Simulation summary

bare hexagonal La2O3(0001), band of the La-O stretch of O bonded to La and Mo (mixed with the Mo-O stretch of O bonded to three La and Mo; the higher in wavenumber of 2 such; one mode per cell) at the reacting site after the step MoO2Cl2 → MoO2Cl* + Cl*, 1.2 nm² cell by GGA-PBEsol (remark: the product may have lower forms) → mean length of the stretching bonds 2.393 Å
NbN (Fm-3m), under a constant hydrostatic pressure of 4 GPa, in shear on (110) along [1-10], other stresses relaxed, stress and strain counted from the hydrostatic state by RPBE (remark: in r2SCAN the structure is unstable, or nearly so, even before it's strained) → true shear stress (at 21% shear strain) 23.9 GPa, true shear stress (at 24.5% shear strain) 21.7 GPa